Calculated properties

According to LC-ωPBE-D3(BJ)/SMD//B3LYP-D4 with no outer waters, the aqueous equilibrium [Fe(H2O)6]³⁺ + S2O3²⁻ ⇌ [Fe(S2O3)(H2O)5]⁺ + H2O (ligand, in any protonation state: thiosulfate) (remark: the same calculation in ωB97M-V/SMD missed its lab check; the method's mean absolute error on like measurements is 8.8 log units) has a log10 of the complex formation constant at 25 °C of 20.5.
According to optB88-vdW//rev-vdW-DF2, CH2CH(CH2)O(ads) → CH2CH(CH)O(ads) + H(ads) on the Rh(211) surface (remark: not checked against measurements) has an energy of reaction with all species adsorbed separately of -0.31 eV.
At the rev-vdW-DF2 level, CNH/ScSi(010) (Sc/Si-terminated, axis convention c < a < b) shows a minimum bond length from adsorbed-species carbon to surface silicon of 1.89 Å, a minimum bond length from adsorbed-species carbon to surface scandium of 2.29 Å, a minimum bond length from adsorbed-species nitrogen to surface scandium of 2.23 Å, a C-N bond length of the adsorbed species of 1.43 Å and a N-H bond length of the adsorbed species of 1.03 Å.
According to CCSD(T)//PBE0-D3(BJ), the gas-phase reaction Al(C2H5)2(CH3) → Al(C2H5)(CH2)(CH3) + CH3 (remark: not checked against measurements) has a molar reaction enthalpy at 298 K of 336.0 kJ/mol.
At the RPBE//rev-vdW-DF2 level, the reaction of adsorbed Zn(C2H5)2 with adsorbed MoF6 to form adsorbed Zn(C2H5)2F and MoF5 on Mo(110) (remark: this method puts whole depositions too far uphill; an adsorbed state has a lower form, perhaps behind a barrier; a bond is so stretched that an adsorbate may be little more than its pieces) shows an energy of reaction with all species adsorbed separately of -1.23 eV.
At the CCSD(T)//ωB97X-D3(BJ) level, the electron-induced loss of a singly charged fluorine cation from gas-phase LaF2 leaving neutral LaF and 2 free electrons (remark: not checked against measurements) shows a thermochemical onset at 0 K of 23.88 eV.
At the r2SCAN meta-GGA level, an In atom (with a share of the trapped electrons; neighbours O at 2.09, 2.29, 2.37 and 2.52 Å; nearest metal Zn at 2.97 Å; 1.81 Å from the defect) at an O vacancy (charge 0; the missing O was bonded to 2 In, 1 Ga and 1 Zn; nearest metals Zn at 1.8 Å, In at 1.8 Å, Ga at 2.3 Å, In at 2.6 Å and Zn at 3.3 Å) in amorphous InGaZnO_x (In/Ga/Zn molar ratio 1/3/6) (remark: such values missed their lab check, which had only other elements; a learned potential made the glass; it may ionize in a larger cell) shows a quadrupole coupling constant C_Q of ¹¹⁵In of -334 MHz and an asymmetry parameter η of the electric field gradient tensor of 0.40.
According to ωB97M-V//ωB97X-D3(BJ), gaseous TeS2 (name: tellurium disulfide) (remark: not checked against measurements; spin-contaminated) has a vertical photodetachment energy of the anion of 2.82 eV.
According to r2SCAN+rVV10, a 3-layer stack of GaSe in AbbA BaaB AbbA stacking (stacking notation starts at the bottom, capitals mark anions) (remark: not checked against measurements) has a difference in mean electrostatic potential at the atomic sites (layer 2 minus layer 1, counted from the bottom) of 7.8 mV, an interlayer charge transfer (electrons moving from layer 1 up to layer 2) of -0.06 ×10¹² cm⁻², a difference in mean electrostatic potential at the atomic sites (layer 3 minus layer 2, counted from the bottom) of -7.8 mV and an interlayer charge transfer (electrons moving from layer 2 up to layer 3) of 0.06 ×10¹² cm⁻².
At the optB88-vdW//rev-vdW-DF2 level, AlBr2* → AlBr* + Br* on Al/Sc-terminated Al3Sc(111) (remark: this method puts whole depositions too far uphill) shows an energy of reaction with all species adsorbed separately of -0.12 eV.
According to ωB97M-V//ωB97X-D3(BJ), the gas-phase dissociation Zn(OMe)⁻ → Zn + OCH3⁻ (remark: not checked against measurements) has an energy change on dissociation at 0 K of 1.30 eV.
According to harmonic transition-state theory on r2SCAN+rVV10//rev-vdW-DF2, the reaction SiI* + H* → HI* + Si* on Co/Si-terminated CoSi(100) (remark: the same calculation in rev-vdW-DF2 missed its lab check on barriers; the saddle is mainly another motion than the bond's breaking; the slab's lower magnetic state isn't used) has a log10 of the forward rate constant in s⁻¹ at 200 °C, per site at unit coverages of 0.4, a log10 of the forward rate constant in s⁻¹ at 300 °C, per site at unit coverages of 2.9, a log10 of the forward rate constant in s⁻¹ at 400 °C, per site at unit coverages of 4.5 and a log₁₀(k_−1/s⁻¹), reverse step, per site with θ = 1 for each reacting adsorbate, T = 300 °C of 13.1.
At the harmonic transition-state theory on optB88-vdW//rev-vdW-DF2 level, the reaction SiH2F2* → SiHF2* + H* on Si-terminated hexagonal MoSi2(10-11) (remark: the same calculation in rev-vdW-DF2 missed its lab check on barriers; the saddle is mainly another motion than the bond's breaking) shows a base-10 logarithm of the forward reaction rate constant in s⁻¹ at 200 °C of 8.3, a base-10 logarithm of the forward reaction rate constant in s⁻¹ at 300 °C of 8.9, a base-10 logarithm of the forward reaction rate constant in s⁻¹ at 400 °C of 9.3 and a log10 of the reaction probability per incident gas molecule at 300 °C of -3.7.
At the transition-state theory on ωB97M-V//PBE0-D3(BJ) level, the gas-phase reaction Sc(OMe)3 → ScH(OMe)2 + HCHO (remark: not checked against measurements; the saddle lies below the separated products) shows a log10 of the high-pressure-limit rate constant in s⁻¹ at 200 °C of -11.1, a log10 of the high-pressure-limit rate constant in s⁻¹ at 300 °C of -6.0 and a log10 of the high-pressure-limit rate constant in s⁻¹ at 400 °C of -2.4.
According to RPBE//rev-vdW-DF2, the reaction CH2NH2* → CH2* + NH2* on W(110) (remark: not checked against measurements) has an energy of reaction with all species adsorbed separately of -1.01 eV.
According to r2SCAN+rVV10, an isolated slab with 8 metal-atom layers built from bulk ferroelectric Pca21 HfO2 in the (101) orientation (spontaneous polarization along c, positive termination gains 1 Cl⁻ and negative termination gains 1 H⁺, both per 36 Å²) (remark: not checked against measurements; sensitive to the arrangement of H) has a vacuum level of the positively polarized surface relative to the negatively polarized surface of 1.37 eV and an ionisation energy change ΔIE from the bare film (bulk band-edge reference, two-face average) of 0.03 eV.
At the scalar-relativistic r2SCAN level, an isolated pair of neutral Li and Tc atoms (lowest electronic state found) shows an energy of the next electron configuration found above the lowest at 0.8 Å separation of 0.95 eV, an energy of the next electron configuration found above the lowest at 0.9 Å separation of 0.95 eV, an energy of the next electron configuration found above the lowest at 1 Å separation of 0.96 eV, an energy of the next electron configuration found above the lowest at 1.1 Å separation of 0.98 eV, an energy of the next electron configuration found above the lowest at 1.2 Å separation of 0.85 eV and an energy of the next electron configuration found above the lowest at 1.3 Å separation of 0.30 eV.
According to PBE0-D3(BJ)/SMD//B3LYP-D4 with no outer waters, the aqueous half-reaction [RuF(OH)2(H2O)3]⁺ + H⁺ + e⁻ ⇌ [RuF(OH)(H2O)4]⁺ (remark: the same calculation in ωB97M-V/SMD missed its lab check; the method's mean absolute error on like measurements is 0.38 V) has a standard reduction potential vs. SHE of 0.90 V.
At the RPBE//rev-vdW-DF2 level, the elementary step Ta(NH)F2* → TaNF2* + H* on the N-terminated (10-11) surface of ε-phase TaN (remark: this method puts whole depositions too far uphill) shows an energy of reaction with all species adsorbed separately of -0.67 eV.
At the r2SCAN meta-GGA level, an O atom (bonded to 2 In and 1 Ga; to 3 In and 1 Ga without the defect; 2.78 Å from the defect) at an O vacancy holding one H (charge -1; as H on metal; the missing O was bonded to 3 In and 1 Ga; nearest metals In at 1.7 Å, Ga at 2.2 Å, In at 2.2 Å, Ga at 2.5 Å and Ga at 3.5 Å) in amorphous InGaO_x (In/Ga = 2/1) (remark: such values missed their lab check; a learned potential made the glass; metals trap two of the electrons, and in HSE06 such forms are almost never as stable as charge +1) shows a NQCC C_Q for ¹⁷O of 4.47 MHz and an asymmetry parameter η of the electric field gradient tensor of 0.57.
At the optB88-vdW//rev-vdW-DF2 level, SiHCH2CHCH2(a) → SiCH2CHCH2(a) + H(a) on the Si-terminated (111) face of NiSi2 (remark: the same calculation in rev-vdW-DF2 missed its lab check) shows an E_a from the adsorbed reactant of 0.77 eV.
According to GGA-PBEsol, Ga-doped wurtzite Al0.75Sc0.25N with Ga on 8.33% of cation sites ((0001) film, +3% biaxial strain, one Al32Sc12Ga4N48 SQS) (remark: the same calculation in r2SCAN+rVV10 missed its lab check) has an ε_∞ perpendicular to c of 5.39 and a high-frequency dielectric constant parallel to the c axis of 5.72.
At the HISS level, Tc on Ga's site in InGaZnO4 (P2/m) (with its cations ordered, net spin 2 μB at charge +2 and 3 μB at charge +1) shows a configuration-coordinate difference ΔQ between the q = +2 and q = +1 equilibrium geometries of 2.89 amu^½ Å and a maximum displacement of any atom between the q = +2 and q = +1 geometries of 0.19 Å.
At the r2SCAN+rVV10 level, C6H6 adsorbed on bare Ru(0001) (1.01 nm² cell) shows an adsorption energy for molecular (undissociated) adsorption, negative if favorable of -2.77 eV.